AgCaAs (P$\bar{6}$m2, no. 187) was studied in PBEsol, where its mass per unit volume equals 5.515 g/cm3, its avg. NN distance r$_{NN}$ equals 2.758 Å, its a equals 4.360 Å, its c-axis length equals 4.077 Å and its average nearest-neighbor distance at the 3-coordinate Ag site equals 2.517 Å.

Within WC, CuAl2-type Cr$_2$B is found to have a reflectivity at 589 nm of 56.12 %, a RI at 589 nm of 3.546, an imaginary refractive index (589 nm) of 3.414, a RI at 193 nm of 1.368 and an imaginary refractive index (193 nm) of 2.225.

C$_6$H$_{12}$N$_2$PdS$_4$ (P$\bar{1}$, no. 2) (at 4.5 GPa) was studied in HSE06+D3, where its theoretical direct gap E$_g$,dir equals 3.439 eV.

Within PET-OMat-S+D3(BJ) (machine-learned potential), CSe$_2$ (P4$_2$/mnm, no. 136) (P41212 starting geometry) is found to have a total-energy difference E − E_P42/mnm of -5.27 meV/atom.

NpSi$_2$ (C2/c, no. 15) (+1.2% strain applied along the [010] axis) was studied in PBEsol, where its longest Np bond length in the first coordination shell equals 3.052 Å and its average strain perpendicular to the loading direction equals -0.198 %.

Within AM05, Pt$_3$Cr (P6$_3$/mmc, no. 194) (90° spiral magnetic order) is found to have a net magnetization of 0.00 μB/atom. As measured, Pt3Cr (Cu3Au type, Pm-3m) has a saturation moment per atom of 0.545 μB (0 K, ordered state).

Within r2SCAN, Zn$_2$PbMgSe$_4$ (I$\bar{4}$2m, no. 121) (remark: without LO-TO splitting) is found to have a highest Γ-point phonon frequency of 297 cm^-1.

Within PBEsol, OsBaF$_6$ (R$\bar{3}$m, no. 166) (at 10 GPa) (remark: doubtful: the result may have an error that comes from the set-up or the analysis) is found to have a largest atomic spin magnetic moment of 1.123 Bohr magnetons.